DFT results

methylated a-SiO<sub>2</sub> slab modeling SiOCH, bearing 2.8 Si-CH<sub>3</sub> groups and 1.4 OH groups per nm², reaction BuNH2 → C4H10N* + H* (by N-H scission, opening one of the surface's Si-O bonds; BuNH2 = butylamine), 1.45 nm² supercell
functional: r²SCAN+rVV10
remark: this method missed its lab check on barriers; a lower path may exist; one patch of a glass that a learned potential made; the slab may have a lower form
energy barrier with respect to the adsorbed state: 1.57 eV
transition-state energy referenced to the reactants at infinite separation: 0.52 eV